Calculated properties

## O14 Sr5 W3(001) surface (space group Cc, monoclinic), Sr-terminated, with Sr and O beneath, from the bulk band edges
r2SCAN results
VBM depth below vacuum: 3.88 eV

## Ge1 N1 Te1(001) surface (space group C2/m, monoclinic), N-terminated, with N beneath, from the bulk band edges
HSE06 results
VBM depth below vacuum: 4.13 eV

## Sc2 Y1 Zn1(112) surface (space group Immm, orthorhombic), Sc-terminated, with YZn beneath
r2SCAN results
surface energy σ: 1.21 J/m2

## Ca2 O4 Ru1(010) surface (space group Pbca, orthorhombic), O-terminated, with Ca beneath, from the bulk band edges
HSE06 results
E_vac − E_CBM: 3.14 eV